{"compound": "Si(110)/SiO₂ interface", "system": "Si dangling bond (backed by three Si, a centre of the Pb family) near the interface, 0.9 Å into the Si from interface 1, total charge 0, reaction: Si• + H2S → Si-SH + H", "method": "RPBE", "remark": "one path at one site in one model; the bonds that change differ from those named; the released atom ends up bonded, not free; the products have a lower arrangement; not checked against measurements", "final-state energy on the reaction path, measured from the unreacted neutral dangling bond and isolated H₂S [eV]": 1.27}